DFT results

With r²SCAN, we obtain for In4AsPSb2 (space group I-4, No. 82) (remark: without LO-TO splitting) a highest-frequency Γ mode without LO–TO splitting of 300 cm^-1.

Calculations on Cs2MgSiTe4 (space group I-42m) with GW (G₀W₀@HSE06) yield a calculated bandgap of 3.12 eV.